Simulation summary

Within r2SCAN, the Cr_Ge defect in diamond-cubic Ge [Fd-3m] (site fraction 1/54) is found to have a unit-cell edge length a of 5.677 Å, a doped-site bond distance d_avg, averaged over the 4 nearest neighbours of 2.453 Å and a volume change per atom of 0.143 %.
Within PBEsol, ScTiCo2 [Fm-3m] is found to have a unit-cell edge length a of 6.015 Å, a ρ of 6.431 g cm⁻³, an average nearest-neighbor distance ⟨dNN⟩ of 2.604 Å and a minimum atomic pair distance r_min of 2.604 Å.
Pb substituting for In in InBr [Cmcm] (1 in 12) was studied in PBEsol, where its unit-cell edge length a equals 4.562 Å, its length of lattice vector b equals 12.01 Å, its lattice constant c equals 4.410 Å, its doped-site bond distance d_avg, averaged over the 9 nearest neighbours equals 3.290 Å and its volume change per atom equals -0.205 %.
Within r2SCAN, Zn4SSe2Te [Amm2] is found to have a unit-cell edge length a of 4.042 Å, a length of lattice vector b of 8.087 Å and a lattice constant c of 11.42 Å.
The Fe_Mn defect in MnCuZn6 [P4/mmm] (site fraction 1/4) was studied in r2SCAN, where its unit-cell edge length a equals 3.908 Å, its lattice constant c equals 7.030 Å, its doped-site bond distance d_avg, averaged over the 12 nearest neighbours equals 2.670 Å and its volume change per atom equals -0.759 %.
Sr substituting for Bi in Bi2Si3O9 [P63/m] (1 in 4) was studied in HSE06, where its unit-cell edge length a equals 6.782 Å, its lattice constant c equals 9.857 Å, its doped-site bond distance d_avg, averaged over the 3 nearest neighbours equals 2.493 Å and its volume change per atom equals -0.127 %.
Within r²SCAN+D3(BJ), In substituting for Te in hexagonal GaTe [P63/mmc] (1 in 16) is found to have a unit-cell edge length a of 4.091 Å, a lattice constant c of 16.78 Å, a doped-site bond distance d_avg, averaged over the 3 nearest neighbours of 2.595 Å and a volume change per atom of -0.243 %.
Within r2SCAN, Y8As3Te4Se [R-3m] is found to have a unit-cell edge length a of 8.390 Å and a lattice constant c of 21.19 Å.
The As_Se defect (next to 3 Hf) in Hf2ZrS4Se2 [P3m1] (site fraction 1/8) was studied in r²SCAN+D3(BJ), where its unit-cell edge length a equals 3.668 Å.
Within r2SCAN, the Ta_W defect in Ba2La2ZnW2O12 [R-3] (site fraction 1/4) is found to have a unit-cell edge length a of 5.705 Å, a lattice constant c of 27.51 Å, a doped-site bond distance d_avg, averaged over the 6 nearest neighbours of 1.992 Å and a volume change per atom of 0.433 %.
Within r2SCAN, CaLaNi4In2 [Pmm2] is found to have a unit-cell edge length a of 4.057 Å, a length of lattice vector b of 5.188 Å and a lattice constant c of 7.091 Å.
Within r²SCAN+D3(BJ), HfZrSeTe3 [P1] is found to have a unit-cell edge length a of 3.928 Å, a length of lattice vector b of 6.801 Å, a lattice constant c of 7.737 Å, a ρ of 6.819 g cm⁻³, an average nearest-neighbor distance ⟨dNN⟩ of 2.775 Å and a mean interatomic distance between hafnium and its 6 nearest neighbouring atoms of 2.842 Å.
Within r2SCAN, the As_Al defect (site 3 of 3) in h-TiAl2 (site fraction 1/24) is found to have a unit-cell edge length a of 3.905 Å, a length of lattice vector b of 12.15 Å, a lattice constant c of 3.966 Å, a doped-site bond distance d_avg, averaged over the 12 nearest neighbours of 2.835 Å and a volume change per atom of -0.079 %.
ZrTa2NbN4 [P4mm] was studied in r2SCAN, where its unit-cell edge length a equals 3.108 Å, its lattice constant c equals 9.102 Å, its ρ equals 11.37 g cm⁻³, its average nearest-neighbor distance ⟨dNN⟩ equals 2.212 Å and its minimum atomic pair distance r_min equals 2.209 Å.
MnBSi [P21/m] was studied in PBEsol, where its unit-cell edge length a equals 4.027 Å, its length of lattice vector b equals 2.847 Å, its lattice constant c equals 5.179 Å, its ρ equals 5.345 g cm⁻³, its average nearest-neighbor distance ⟨dNN⟩ equals 1.983 Å and its angle β between the conventional lattice vectors a and c equals 101.0 degrees.
Within r2SCAN, In substituting for Ga (4-fold site) in YRh2Ga2 [Cmme] (1 in 12) is found to have a unit-cell edge length a of 6.015 Å, a length of lattice vector b of 6.008 Å, a lattice constant c of 9.950 Å, a doped-site bond distance d_avg, averaged over the 4 nearest neighbours of 2.632 Å and a volume change per atom of 1.346 %.
Within r2SCAN, the Pb_Cu defect in MgCu2SiSe4 [Pmn21] (site fraction 1/8) is found to have a unit-cell edge length a of 7.892 Å, a length of lattice vector b of 6.943 Å, a lattice constant c of 6.656 Å, a doped-site bond distance d_avg, averaged over the 4 nearest neighbours of 2.928 Å and a volume change per atom of 3.776 %.
Within r2SCAN, PdPtGe [P63mc] is found to have a unit-cell edge length a of 4.090 Å and a lattice constant c of 6.619 Å.
Within r2SCAN, the P_Te defect (site 3 of 3) in a sheet of ScSb5Se6Te3 (site fraction 1/9) is found to have a unit-cell edge length a of 4.055 Å, a length of lattice vector b of 21.28 Å, a distance between the outermost atomic planes of 7.065 Å, a doped-site bond distance d_avg, averaged over the 3 nearest neighbours of 2.597 Å and an areal strain based on area per atom of -1.126 %.
The K_La defect (next to 3 As, 2 Bi and 1 Te) in La6BiAs3Te2 [P-1] (site fraction 1/18) was studied in r2SCAN, where its unit-cell edge length a equals 4.495 Å, its length of lattice vector b equals 9.101 Å, its lattice constant c equals 10.13 Å, its doped-site bond distance d_avg, averaged over the 6 nearest neighbours equals 3.303 Å and its volume change per atom equals 0.979 %.
Within r²SCAN+D3(BJ), In4Te2SeS [R3m] is found to have a unit-cell edge length a of 4.145 Å and a lattice constant c of 51.13 Å.
Within r2SCAN, the In_Zn defect (site 6 of 7) in MgZn7Se2Te6 [Cm] (site fraction 1/14) is found to have a unit-cell edge length a of 14.27 Å, a length of lattice vector b of 4.338 Å, a lattice constant c of 14.85 Å, a doped-site bond distance d_avg, averaged over the 4 nearest neighbours of 2.836 Å and a volume change per atom of 2.513 %.
In substituting for Ag (site 1 of 7) in NiAg11Sn4 [Pmm2] (1 in 22) was studied in r2SCAN, where its unit-cell edge length a equals 4.734 Å, its length of lattice vector b equals 5.961 Å, its lattice constant c equals 10.52 Å, its doped-site bond distance d_avg, averaged over the 12 nearest neighbours equals 3.022 Å and its volume change per atom equals 1.418 %.
Within r2SCAN, Ga substituting for Nb in Sr2AlNbO6 [Fm-3m] (1 in 4) is found to have a unit-cell edge length a of 7.771 Å, a doped-site bond distance d_avg, averaged over the 6 nearest neighbours of 1.985 Å and a volume change per atom of -0.629 %.